compound & symmetry & system & method & remark & result & experiment \\
\hline
WNbTe4 & No. 8 & - & r²SCAN+rVV10 & - & heat of formation -0.30 eV per atom & - \\
Ca$_{3}$Mg$_{2}$Al$_{7}$ & - & (100) slab, about 14 Å thick, orientation given in the ordered crystal's axes, with gallium in place of the outermost aluminum & LDA & doubtful: a label or description may not fit the structure that was computed & work function φ 3.50 eV & - \\
BaYCo$_{4}$P$_{4}$(101) & P4/mmm, #123 & film 14.1 angstroms in thickness & HSE06 & - & work function φ 4.54 eV & - \\
Ag$_{5}$Au$_{3}$ & Pmm2, #25 & - & EAM (force field) & - & bulk elastic modulus 115 GPa & - \\
NaCl-type PuBi(110) & - & film 6.7 angstroms in thickness & PBEsol & not the ground state & average nearest-neighbor distance 3.117 angstrom; separation of the film's two opposite outermost atomic planes 4.571 angstrom; min. internuclear distance 3.080 angstrom & - \\
Sn$_{2}$PbTeO$_{4}$Br$_{2}$ & Amm2, #38 & - & PBEsol & - & heat of formation -1.17 eV per atom & - \\
HgPbO3 & R-3 & - & MACE-MPA-0 (machine-learned potential) & - & mean atomic volume 15.0 Å³/atom & - \\
Cs$_{2}$TaBr$_{6}$(0001) & P-3m1, #164 & film 18.8 angstroms in thickness & r²SCAN+SOC & - & work function φ 3.50 eV & - \\
ZrPt2Se4Te2 & P3m1 & neutral Zr-on-Pt antisite (next to 3 Se and 3 Te), 36-atom cell & HSE06+D3(BJ) & - & DOS near E$_{F}$ (about ±0.4 eV) 0.121 states/eV per atom & - \\
Ni6In2N & Fm-3m & neutral In vacancy, 36-atom cell & PBEsol+DMFT & - & largest paramagnetic-state d-shell local moment at long times 0.096 μB; largest instantaneous d-shell magnetic moment 1.039 μB & - \\
Ru$_{2}$AlSi(110) & P4/mmm, #123 & film 8.3 angstroms in thickness & MS-B86bl & - & work function φ 4.65 eV & - \\
GaAlAsSb & Pmm2 & (100) surface, 18.8 Å film & HISS & - & valence band maximum below the vacuum level 5.32 eV & - \\
scrutinyite-type SnO$_{2}$(110) & - & film 3.7 angstroms in thickness & HSE06 & - & electron affinity χ 5.32 eV & SnO2 (P42/mnm): electron affinity 4.8 eV \\
AgCu$_{4}$F$_{8}$ & C2/m, #12 & neutral vacancy on the copper sublattice (VCu) (site 2 of 2), 26-atom supercell & r2SCAN & - & average outward breathing displacement of the defect's nearest neighbours 0.171 angstrom; maximum host-atom displacement 0.267 angstrom & - \\
Bi$_{2}$Ge$_{2}$O$_{7}$(110) & C2/m, #12 & film 17.0 angstroms in thickness & HSE12 & - & electron affinity χ 3.41 eV & - \\
Ba3Sr3Mg2 & Immm & (010) surface, 8.9 Å film & PET-OMAD-S (machine-learned potential) & - & surface energy 0.31 J m-2 & - \\
IrAg$_{2}$Zn$_{5}$ & C2/m, #12 & - & r2SCAN & - & a 5.631 angstrom; cell length b 5.631 angstrom; cell length c 7.869 angstrom & - \\
GaBiS2 & P-1 & - & PBEsol & - & mean atomic volume 22.2 Å³/atom & - \\
Sc$_{3}$Ru$_{2}$Au(101) & P4/mmm, #123 & film 12.3 angstroms in thickness & PBEsol & - & work function φ 3.44 eV & - \\
Mo$_{2}$AsS$_{2}$ & P2$_{1}$/m, #11 & - & r²SCAN+SOC & doubtful: it includes the strain energy of another functional's geometry & heat of formation -0.69 eV per atom & - \\
Fe & - & (0001) slab, thickness: approx. 8 Å & AM05 & - & DOS near E$_{F}$ (about ±0.2 eV) 1.490 states/eV per atom; spin polarization near E$_{F}$ 5.59 %; largest atomic spin magnetic moment 1.173 μB & - \\
Sr$_{2}$PtPd$_{3}$ & R-3m, #166 & neutral vacancy on the palladium sublattice (VPd), 24-atom supercell & PBEsol & - & DOS near E$_{F}$ (about ±0.4 eV) 0.465 states/eV per atom & - \\
Sc$_{3}$Se$_{2}$ & Pnma, #62 & tungsten substituting for scandium (WSc) (site 2 of 3), 1 out of 24 & MS-PBEl & doubtful: it includes the strain energy of another functional's geometry & substitutional energy 3.45 eV & - \\
Zr5S2Se8 & C2/m & neutral S vacancy, 30-atom cell, from the pure elements & rVV10 & - & E$_{f}$ 3.57 eV & - \\
Ca2PF & Pmmn & (010) surface, 8.5 Å film & HSE06 & - & computed E$_{g}$ 0.78 eV & - \\
Zr2RuZn & P4/mmm & (110) surface, 6.9 Å film & HISS & doubtful: it includes the strain energy of another functional's geometry & surface energy 2.04 J m-2 & - \\
CaRh$_{6}$As$_{4}$ & P-6m2, #187 & tin substituting for arsenic (SnAs) (9-fold site), 1 out of 12 & SG4 & - & DOS near E$_{F}$ (about ±0.4 eV) 0.493 states/eV per atom & - \\
ordered PtS$_{1.25}$Te$_{0.75}$ & Pm, #6 & neutral vacancy on the sulfur sublattice (VS) (site 5 of 5), 24-atom supercell, elemental reference states & rev-vdW-DF2 & doubtful: it includes the strain energy of another functional's geometry & E$_{f}$ 2.06 eV & - \\
Pd$_{2}$TeSe$_{6}$ & P-31m, #162 & - & PBEsol & doubtful: it relaxed to a cell whose proportions differ from the given one's by over 8%; without LO-TO splitting & highest phonon wavenumber at q = 0 (without LO–TO splitting) 205 cm-1 & - \\
BeSnSb$_{2}$ & - & (110) slab, ~11 Å thick, indexed on the ordered crystal's axes & HSE06 & - & electron affinity χ 4.53 eV & - \\
BaPt2Zn2 & I4/mmm & (100) surface, 10.8 Å film & r2SCAN & - & surface energy 0.95 J m-2 & - \\
Co2Al & Cmmm & - & optB88-vdW & - & DOS near E$_{F}$ (about ±0.2 eV) 0.989 states/eV per atom; spin polarization near E$_{F}$ -46.96 %; largest atomic spin magnetic moment 1.613 μB & - \\